Computed values

Crystal, Case, Theory, Remark, ΔE_seg relative to the lowest-energy bulk site in NiAl (negative values favor segregation) [eV]
interstitial O at the asymmetric 52.2° grain boundary (3 -4 0)/(2 -11 10) (Σ75) in CsCl-type NiAl, "site ranked 17 of 141 from the most stable by a learned potential, 0.81 solute atoms per nm²", r2SCAN, not checked against measurements; may depend on the cell's size, -1.40